Computed values

We ran RPBE on a (001)-oriented surface of Cu3 Mg1 (Pmmn) and found that its adsorption energy of C by RPBE is 3.29 eV, its adsorption energy of CO by RPBE is -0.54 eV and its adsorption energy of C less that of CO by RPBE is 3.84 eV. When the (210) surface of PaIrZn (Pnma) is calculated with RPBE, the adsorption energy of C by RPBE is 2.02 eV. When a (101̄0)-oriented surface of Ni1 Pt1 Sb2 (P3̄m1) is calculated with RPBE, the adsorption energy of C by RPBE is 4.01 eV, the adsorption energy of CH3 by RPBE is 1.11 eV and the adsorption energy of C less that of CH3 by RPBE is 2.90 eV. When a (011)-oriented surface of Au3 Pd2 Sm1 (Imm2) is calculated with RPBE, the adsorption energy of C by RPBE is 4.31 eV, the adsorption energy of CH3 by RPBE is 0.98 eV and the adsorption energy of C less that of CH3 by RPBE is 3.33 eV. When a (112)-oriented surface of Hf1 Rh2 Sn1 (I4/mmm) is calculated with RPBE, the adsorption energy of C by RPBE is 3.10 eV. When a (001)-oriented surface of Ni2 Sc1 Sn2 Zr1 (P4̄m2) is calculated with RPBE, the adsorption energy of C by RPBE is 2.37 eV. We ran RPBE on a (101̄0)-oriented surface of Au1 Ni1 Sb2 (P3̄m1) and found that its adsorption energy of C by RPBE is 3.69 eV, its adsorption energy of CH3 by RPBE is 0.95 eV and its adsorption energy of C less that of CH3 by RPBE is 2.75 eV. When the (112) surface of HfPd2Ag (I4/mmm) is calculated with RPBE, the adsorption energy of C by RPBE is 3.38 eV, the adsorption energy of O by RPBE is -0.49 eV and the adsorption energy of C less that of O by RPBE is 3.87 eV. When a (101)-oriented surface of Ge2 Ru1 Th1 (Pnma) is calculated with RPBE, the adsorption energy of C by RPBE is 2.13 eV. We ran RPBE on a (112)-oriented surface of Ga3 La1 Ni1 (I4mm) and found that its adsorption energy of C by RPBE is 3.14 eV. We ran RPBE on a (001)-oriented surface of As4 P2 Pb1 Pt4 (Cc) and found that its adsorption energy of C by RPBE is 3.62 eV, its adsorption energy of CH3 by RPBE is 0.20 eV and its adsorption energy of C less that of CH3 by RPBE is 3.42 eV. We ran RPBE on a (111)-oriented surface of Mg4 P6 Rh7 (Im3̄m) and found that its adsorption energy of C by RPBE is 3.50 eV. We ran RPBE on a (001)-oriented surface of B1 C1 Er1 Ni1 (P4/nmm) and found that its adsorption energy of C by RPBE is 2.38 eV, its adsorption energy of O by RPBE is -0.35 eV and its adsorption energy of C less that of O by RPBE is 2.73 eV.